Calculated properties

reduced-density amorphous InGaZnO4 (ρ = 5.24 g cm⁻³), In atom (bonded to 6 O; to 5 O without the defect; 2.53 Å from the defect) at interstitial H (charge -1; as a hydroxyl; nearest metals In at 2.4 Å, In at 2.5 Å, Zn at 2.6 Å, Zn at 2.8 Å and Ga at 3.1 Å) / r²SCAN (remark: such values missed their lab check, which had only other elements; a learned potential made the glass; metals trap two of the electrons, and in HSE06 such forms are almost never as stable as charge +1; includes a lasting rearrangement of the glass) / quadrupole coupling C_Q of ¹¹⁵In: -197 MHz / field-gradient asymmetry η: 0.62